transition-state theory on rev-vdW-DF2//r²SCAN+rVV10 run on pristine (100) surface of TiN, reaction ZnEt2 → ZnEt* + Et* (ZnEt2 = diethylzinc) at a full inhibitor layer of aniline (bound by aniline → C6H6N* + ½ H2; 4.5 per nm²), supercell area 1.78 nm², p_gas = 10 Pa (remark: not checked against measurements; the product can fall back, so it assumes a further step that takes 1 s; with estimated vibrations) finished: log10 of net reaction events per site per second at 150 °C, disregarding competing reactions = -33.1, log10 of net reaction events per site per second at 250 °C, disregarding competing reactions = -29.4, log10 of net reaction events per site per second at 350 °C, disregarding competing reactions = -26.8
transition-state theory on optB88-vdW//r²SCAN+rVV10 run on Ru(0001) (clean surface), reaction Ru(EtCp)2 → C14H17Ru* + H* (by C-H scission; Ru(EtCp)2 = bis(ethylcyclopentadienyl)ruthenium) at a full inhibitor layer of benzoic acid (bound by PhCOOH → C7H5O2* + ½ H2; 1.9 per nm²), supercell area 1.57 nm², p_gas = 10 Pa (remark: not checked against measurements; assumes that the H is carried off; the inhibitors move aside, over an unknown barrier; with estimated vibrations) finished: log10 of net reaction events per site per second at 150 °C, disregarding competing reactions = -7.0, log10 of net reaction events per site per second at 250 °C, disregarding competing reactions = -6.0, log10 of net reaction events per site per second at 350 °C, disregarding competing reactions = -5.2